Simulation summary

optB88-vdW//rev-vdW-DF2 predicts that the reaction Ir(MeCp)(chd)* + O* → Ir(chd)* + cyclo[C(CH3)(O)CHCHCHCH]* on Ir(111) precovered with 5.0 O per nm² (1.61 nm² cell, chd: 1,3-cyclohexadiene) (remark: the same calculation in rev-vdW-DF2 missed its lab check on clean surfaces' barriers; the path may rise further; only an estimate, as no saddle converged) has an energy barrier measured from the isolated adsorbed reactants of 1.82 eV.